## SrPbSn2O6 (strontium lead tin oxide) (#125)
DFT (PBEsol) results
formation energy from the elements: -1.9 eV/atom

## Cd6ZnTe7 (R3m)
WC results
remark: doubtful: it includes the strain energy of another functional's geometry
formation energy from the elements: -0.2 eV/atom

## RuPdAs (ruthenium palladium arsenide) (#216)
PET-OMat-S (machine-learned potential) results
formation energy from the elements: -0.2 eV/atom

## Ta-Ir-Co-Cu compound TaIrCoCu (#216)
vdW-DF2 results
remark: doubtful: it includes the strain energy of another functional's geometry
formation energy from the elements: -0.2 eV/atom

## Mn2V3AlS8 (R-3m)
DFT (PBEsol) results
formation energy from the elements: -0.9 eV/atom

## Si4Se5O (#12)
DFT (PBEsol) results
formation energy from the elements: -0.2 eV/atom

## AlIn2BAs4 (#38)
r2SCAN meta-GGA results
formation energy from the elements: -0.2 eV/atom

## tungsten diarsenide (#140)
r2SCAN meta-GGA results
formation energy from the elements: 0.2 eV/atom

## BaAu3Ga (I4mm)
vdW-DF3-opt2 results
remark: doubtful: it includes the strain energy of another functional's geometry
formation energy from the elements: -0.6 eV/atom

## Ca3Hf2Te7 (calcium hafnium telluride) (#139)
MACE-MPA-0 (machine-learned potential) results
formation energy from the elements: -0.9 eV/atom

## La-Hf-Rh-Sn compound La2HfRh4Sn3 (#115)
BEEF-vdW results
formation energy from the elements: -0.8 eV/atom

## Li2Ge4O9 (#29)
WC results
remark: doubtful: it includes the strain energy of another functional's geometry
formation energy from the elements: -1.7 eV/atom

## W-Mo-Au-Al compound WMoAuAl5 (#25)
PET-MAD-S 1.6 (machine-learned potential) results
formation energy from the elements: -0.3 eV/atom

## Mg8S3Se4Te (#123)
DFT (PBEsol) results
formation energy from the elements: -1.3 eV/atom

## SrCa2Te3 (strontium calcium telluride) (#164)
WC results
formation energy from the elements: -1.7 eV/atom

## Au-Li compound Au8Li (#139)
DFT (PBEsol) results
formation energy from the elements: -0.2 eV/atom